bare (100) face of TiN, Sn atom (in C6H18N3Sn; bonded to 3 N) of the adsorbed product of the step Sn(NMe2)4 → Sn(NMe2)3* + NMe2*, adsorbate coverage of 0.86 per nm² / PBEsol ΔSCF on r2SCAN+rVV10 geometries (remark: not checked against measurements; the product may have lower forms) / core-level Sn 3d5/2 binding-energy shift (relative to Sn bonded to 4 N in gaseous Sn(NMe2)4, after adding the adsorbate-free surface's work function) -1.88 eV
Ti2AlC [#194], vacancy-mediated Fe diffusion, replacing aluminum, with an aluminum-site vacancy as its partner / RPBE on r2SCAN geometries (remark: the same calculation in r2SCAN missed its lab check) / E_a for diffusion at constant c_v 0.68 eV
bixbyite indium sesquioxide [#206], Sn–vacancy defect pair (Sn_In–V_O), indium site having 6 oxygen neighbours, mean distance 2.19 Å, excess of spin-up over spin-down worth 0 μB at charge +3 and 1 μB at charge +2 / DFT-r2SCAN (remark: one charge is never the lowest (negative U); the pair isn't bound at some charges; from an extrapolated curve; such values missed their lab check) / reorganisation energy λ for q = +2, starting at the q = +3 equilibrium geometry 0.35 eV / HR factor, q = +2, starting at the q = +3 geometry 11
aqueous cleavage of the Si-O bond of Si(OH)2F-OH by F⁻ with NH4⁺, 1 M pre-complexed etchant, +3 explicit H2O, associative route / ωB97M-V/SMD//B3LYP-D4 (remark: this method missed its lab check; in ωB97M-V/SMD it lies below a neighboring minimum, so is no barrier from that side) / Gibbs free energy of TS2 (2 H transfers) relative to the separated reactants at 25 °C 39.2 kJ mol⁻¹
Ta [Im-3m], interstitial Cl at the ⟨100⟩ edge dislocation, Burgers vector ⟨100⟩, line along ⟨011⟩, glide plane (011), one defect per 9.3 Å of line / DFT-PBEsol (remark: the same calculation in r2SCAN missed its lab check) / defect–dislocation binding energy, positive for attraction 2.84 eV
reactant complex of the gas-phase ligand exchange NiH(tmeda)Cl + AlH3 → NiH2(tmeda) + AlH2Cl, triplet; tmeda: tetramethylethylenediamine / ωB97X-D3(BJ) / interatomic distance R(Ni-Cl) for the bond cleaved during the reaction 2.24 Å / Mayer bond order for the nickel–chlorine bond that undergoes cleavage in the reaction 0.81 / interatomic distance R(Al-H) for the bond cleaved during the reaction 1.68 Å / Mayer bond order for the aluminum–hydrogen bond that undergoes cleavage in the reaction 0.61 / Ni-H bond distance (bond that forms during the reaction) 1.77 Å / MBO(Ni–H) for the bond formed during the reaction 0.34
4H-carborundum, As–vacancy defect pair (As_Si–V_Si), 4H polytype, charge -3, on the Si site with 4 C at 1.88 to 1.89 Å and the Si site with 4 C at 1.89 to 1.90 Å, atom: C with 3 Si at 1.77 Å, 2.1 Å from the defect / PBEsol ΔSCF on r2SCAN geometries (remark: such values missed their lab check) / C 1s BE shift referenced to the same crystallographic site in the pristine host -2.88 eV / C 1s core-level shift with respect to the site-averaged pristine bulk value -2.90 eV
a-Al3O3N, reaction Al-N + HCl → Al-Cl + H-N of one molecule with one Al-N bond, cleavage of one 1.87 Å bond chosen for a low-lying transition state, between an attacked Al bonded to 2 O and 2 N and a leaving N bonded to 4 Al at 82°, 110° and 156° to the cleaved bond / r2SCAN+rVV10 (remark: a learned potential made the glass; other bonds change too; the molecule falls apart with no barrier) / zero-point energy correction to the reaction energy (relative to the free gas and the empty glass) 0.16 eV
gaseous IrCp(vtms), name: (cyclopentadienyl)(vinyltrimethylsilane)iridium / ωB97M-V//ωB97X-D3(BJ) / C 2p character of the vertically ionized orbital 53 % / Ir 5d character of the vertically ionized orbital 39 % / r_rms (ionized orbital, vertical ionization) 2.1 Å
surface-fluorinated monoclinic HfO2(001) bearing 7.6 bridging fluorine atoms per square nanometer, surface Hf atom (bonded to 4 O and 2 F, and to As of the adsorbate; 1.0 Å below the adsorbate-free surface's top heavy atom) beside intact adsorbed AsH3, adsorbate coverage of 0.95 per nm² / PBEsol ΔSCF on r2SCAN+rVV10 geometries (remark: its lab check passed, but had no case like this; one of several forms of this termination; the surface is metastable, as it has a lower form; its calibration, in a metal, may not carry over; less sure for a transition metal in a compound) / Hf 4f7/2 BE (vs. E_vac of the adsorbate-free surface, one-point calibration to experiment) 22.18 eV
dinickel silicide [#62], vacancy-mediated Be diffusion, at a Ni lattice site with a paired Ni vacancy, cell axes ordered b < a < c, rich limits bounded by the pure elements or by spontaneously forming vacancies, no competing compounds included / PBEsol on r2SCAN geometries (remark: the same calculation in r2SCAN missed its lab check; diffusion in real samples may be far faster) / activation energy of diffusion with equilibrium vacancies, Ni-rich 2.45 eV / activation energy of diffusion with equilibrium vacancies, Si-rich 1.51 eV
a-W54B36N10, melt-and-quench method / DFT-PBEsol (remark: some light atoms bonded to each other; a learned potential made the glass) / density of states at the Fermi energy N(E_F) 0.40 states/(eV atom)